Calculations on tetrakis(tert-butoxo)hafnium adsorbed on a full inhibitor layer of 3-hexyne (bound by hexyne → C6H9* + ½ H2; 3.2 per nm²), less one molecule per cell, on bare Ru(0001) (1.57 nm² cell) with r2SCAN+rVV10 (remark: not checked against measurements) yield a molecular adsorption energy (negative if bound) of -0.89 eV.

Calculations on MoO2Cl2 adsorbed on a full inhibitor layer of (dimethylamino)trimethylsilane (bound by SiMe3(NMe2) + H* → SiC3H9* + C2H7N; 2.0 per nm²), less one molecule per cell, on β-Si3N4(0001) surface terminated with 6.0 OH nm⁻² and 6.0 NH nm⁻² (lateral cell area: 1.50 nm²) with optB88-vdW//r2SCAN+rVV10 (remark: not checked against measurements; the slab has a lower form) yield a molecular adsorption energy (negative if bound) of -0.77 eV.

Calculations on H2 adsorbed on methylated amorphous SiO2 (a model of SiOCH), with 2.8 Si-CH3 and 1.4 OH per nm², carrying the product of O-H* + Ru(C6H6)(chd) → O-Ru(C6H6)(chd·H)* (lateral cell area: 1.45 nm²) with optB88-vdW//r2SCAN+rVV10 (remark: not checked against measurements; one patch of a glass that a learned potential made; the slab may have a lower form) yield a molecular adsorption energy (negative if bound) of -0.10 eV.

With optB88-vdW//r2SCAN+rVV10, we obtain for tricarbonyl(cycloheptatriene)molybdenum adsorbed on a full inhibitor layer of trimethoxy(propyl)silane (bound by Si(nPr)(OMe)3 → SiC5H13O2* + CH2O* + ½ H2; 2.0 per nm²) on pristine W(110) (lateral cell area: 1.48 nm²) (remark: not checked against measurements) a molecular adsorption energy (negative if bound) of -1.07 eV.

With rev-vdW-DF2//r2SCAN+rVV10, we obtain for MoO2Cl2 adsorbed on a full inhibitor layer of trimethoxy(propyl)silane (bound by Si(nPr)(OMe)3 + H* → SiC5H13O2* + CH4O; 1.8 per nm²) on TiN(111) with θ(O) = 1 at the next N sites and θ(H) = 1/3 on top of the O (lateral cell area: 1.62 nm²) (remark: not checked against measurements; the adsorbed precursor is ionized, so this holds only at about one per cell) a molecular adsorption energy (negative if bound) of -0.66 eV.

Calculations on MoO2Cl2 adsorbed on a full inhibitor layer of butyl(dimethylamino)dimethylsilane (bound by SiMe2(nBu)(NMe2) + H* → SiC6H15* + C2H7N; 2.7 per nm²) on amorphous Al2O3 with 7.2 OH per 100 Å² of surface (lateral cell area: 1.11 nm²) with rev-vdW-DF2//r2SCAN+rVV10 (remark: not checked against measurements; one patch of a glass that a learned potential made; the slab has a lower form) yield a molecular adsorption energy (negative if bound) of -0.37 eV.

With optB88-vdW//r2SCAN+rVV10, we obtain for bis(cyclopentadienyl)cobalt adsorbed on bare Co(0001) (0.84 nm² cell) (remark: not checked against measurements; crowded by its periodic images; the adsorbed molecule has a nearly broken bond) a molecular adsorption energy (negative if bound) of -1.39 eV.

With r2SCAN+rVV10, we obtain for tricarbonyl(trimethylenemethane)ruthenium adsorbed on a full inhibitor layer of butanethiol (bound by BuSH + OH* → C4H9S* + H2O; 3.3 per nm²) on amorphous HfO2 with 6.7 OH per 100 Å² of surface (lateral cell area: 1.19 nm²) (remark: not checked against measurements; one patch of a glass that a learned potential made) a molecular adsorption energy (negative if bound) of -0.70 eV.

Calculations on bis(dimethylamino)dimethylsilane adsorbed on pristine Mo(110) (lateral cell area: 1.12 nm²) with r2SCAN+rVV10 (remark: crowded by its periodic images) yield a molecular adsorption energy (negative if bound) of -1.84 eV.